Crystal, Symmetry, Functional, Theoretical density [g/cm³], ΔE vs. competing phases [meV/atom], Cohesive energy [eV per atom]
K2NiO2, Immm, r²SCAN+rVV10, 3.91, 9, 3.83